Formula  Space group  System  Theory  Remark  Result
CaPb2O2Cl2  -  sheet  HSEsol  -  computed largest Eg near the Fermi energy 4.107 eV; computed energy gap between occupied and unoccupied states 4.107 eV
SrMg₄Ge₃  P4/mmm, #123  Ba at the Sr position (Ba_Sr), 1 in every 4 substituted  r²SCAN  -  a-axis lattice constant 4.562 Å; cell parameter along the c axis 8.764 Å; average bond length at the dopant site (16 nearest neighbors) 3.553 Å; relative variation of the volume per atom 0.932 %
SiGe  P2₁/m, #11  neutral vacant Si site (Va_Si) (next to 2 Ge and 2 Si), Ge-rich environment, 48 atoms per supercell  LDA  doubtful: it includes the strain energy of another functional's geometry  E_f 2.89 eV
Ca₃STe₂(112̄0)  P3̄m1, #164  8.6 Å thin film  HSE06  -  computed energy band gap 2.73 eV
LaYAuSi₃  Fmmm, #69  -  AM05  -  electronic density of states near the Fermi level (within about 0.4 eV) 0.353 states/eV per atom
NpPd₂Si₂(100)  I4/mmm, #139  4.0 Å thin film  r²SCAN  not the ground state  E_vac − EF 4.25 eV
EuCd₂Sb₂(0001)  P3̄m1, #164  14.9 Å thin film  PBEsol  -  spin polarization around the Fermi energy 95.59 %; largest atomic spin magnetic moment 6.879 μB
RbAgO₂  Pmmm, #47  -  DD-r2SCANH  doubtful: the step to a band edge, which was taken from another method's bands, may not hold here  computed energy band gap 2.75 eV